r2SCAN+rVV10 with HSE06 band edges run on RuS2 (100)/CaS (100) junction finished: hole barrier from the film into the substrate = 0.648 eV, electron barrier from the substrate into the film = -0.999 eV
r2SCAN+rVV10 with HSE06 band edges run on Sr3P2O8 (01-12)/Lu2O3 (110) junction finished: hole barrier from the film into the substrate = -1.02 eV, electron barrier from the substrate into the film = 0.801 eV
r2SCAN+rVV10 with HSE06 band edges run on Al(111) on Li-ended LiAlO2(101) (γ-LiAlO2 structure) finished: Schottky barrier height for electrons = 2.52 eV
r2SCAN+rVV10 run on I41/amd YSi2(103) on P-3m1 HfS2(0001) (remark: this method failed a lab check: work of separation) finished: ideal work of separation = 0.378 J m-2
r2SCAN+rVV10 run on SrPd2 (110) on CuBSe2 (101) (remark: this method failed a lab check: work of separation) finished: ideal work of separation = 1.69 J m-2
HSE06 with spin–orbit coupling run on Hg0.25Mg0.75S0.375Se0.3125Te0.3125/In0.1875Al0.8125As0.25Sb0.75 interface, strained to GaSb (110) finished: hole barrier from the first layer into the second layer = -1.21 eV, computed band gap Eg of the first layer = 1.86 eV, computed band gap Eg of the second layer = 1.47 eV
r2SCAN+rVV10 run on Fm-3m RbBr(100) on P63/mmc MoSe2(0001) finished: ideal work of separation = 0.232 J m-2, shortest film–substrate distance = 3.62 angstrom, interface dipole potential = -0.234 eV
r2SCAN meta-GGA run on amorphous SiO2/HfO2 gate stack with 50% Ac–50% Sn oxide dipole layer (remark: a learned potential made the glass) finished: ΔVth = -0.503 V, additional thickness = 3.06 angstrom, per-cation energy referenced to the corresponding crystalline oxide = -0.007 eV